Computed values

- interstitial N in the W(100) subsurface, 1.2 N atoms/nm², most stable site 2.15 to 4.3 Å deep: rev-vdW-DF2 greatest distance moved by a host atom 0.34 Å, energy cost of distorting the host lattice 1.60 eV
- the transition state for diffusion of F into the Ni/Si-terminated NiSi(111) surface, axes b < a < c, the most weakly bound atom of an adsorbed layer of 10.4 F atoms/nm² (8 per cell), with the others left on the surface, between its most stable site up to 2.15 Å deep and that 2.15 to 4.3 Å deep: rev-vdW-DF2 (remark: the saddle leads to a state with a displaced host atom) largest atomic displacement in the host lattice caused by all the cell's fluorine atoms together 0.86 Å, elastic energy stored in the cell's host lattice by all its fluorine atoms 4.00 eV
- TS for inward diffusion of P at Ru(10-10), 1.4 P atoms/nm², between its most stable site on the surface and that 2.15 to 4.3 Å deep: rev-vdW-DF2 (remark: the saddle leads to a state with a displaced host atom) greatest distance moved by a host atom 0.89 Å, energy cost of distorting the host lattice 4.08 eV